Computed values

| compound | symmetry | case | method | volume per atom [A^3/atom] |
|---|---|---|---|---|
| Hf2Si3C5 | R3m, No. 160 | +2% biaxial strain in the (0001) plane | PET-OMat-S (machine-learned potential) | 13.1 |